First-principles data

r²SCAN gives Na3PN2O6 (Imm2) (remark: doubtful: it includes the strain energy of another functional's geometry) a NaNO2–NaPO2 mixing energy (Imm2 endmembers as reference) of 6.193 meV/atom.